| Compound | Space group | System | Theory | Remark | Result |
|---|---|---|---|---|---|
| breakdown of CH₃C(C)(CH₃)NH₂ already adsorbed on tungsten (110) into CH₃C(C)CH₃* and NH₂* | - | - | optB88-vdW//rev-vdW-DF2 | the same calculation in rev-vdW-DF2 missed its lab check | ETS − EIS, with the adsorbed reactant as initial state 0.82 eV |
| a-SiO₂ on a-InGaZnO₄ | - | O atom (bonded to 1 Ga at 1.94 Å and 3 Zn at 1.98 to 2.09 Å; 2.9 Å from the defect's centre; 2.2 Å into the amorphous InGaZnO4 from the interface) at interstitial O (charge -2; 1.8 Å into the amorphous InGaZnO4 from the interface) in a stack | DFT-HSE06 | one small model of the interface; includes a wider rearrangement of the stack | IAO atomic charge of oxygen in the electronic ground state -1.18 e |
| a-InGaZnO (In:Ga:Zn = 1:3:6) | - | O atom (neighbours Zn at 1.94 Å (which has 3 O), Ga at 1.94 Å (4 O), Ga at 1.97 Å (4 O), Zn at 2.37 Å (4 O); 2.0 Å from the defect) at an O vacancy (charge +2; the missing O was bonded to 2 Ga and 1 Zn; nearest metals Ga at 1.6 Å, Ga at 2.0 Å, Zn at 2.4 Å, Ga at 3.3 Å and Zn at 3.3 Å) | r²SCAN ΔSCF | not checked against measurements; a learned potential made the glass; includes a lasting rearrangement of the glass; without the cell's charged background, about 0.2 eV higher per unit of positive charge | XPS chemical shift ΔEb of the O 1s level relative to its mean in the defect-free film 1.04 eV |
| tetragonal SnO | #129 | litharge structure, in tension along [001], other stresses relaxed | r²SCAN+rVV10 | - | lateral strain normal to both the tensile axis and [100] at 10% elongation -0.5 %; lateral strain normal to both the tensile axis and [100] at 10.6% elongation -0.6 %; lateral strain normal to both the tensile axis and [100] at 11.2% elongation -0.6 %; lateral strain normal to both the tensile axis and [100] at 11.9% elongation -0.6 %; lateral strain normal to both the tensile axis and [100] at 12.5% elongation -0.6 %; lateral strain normal to both the tensile axis and [100] at 13.1% elongation -0.7 % |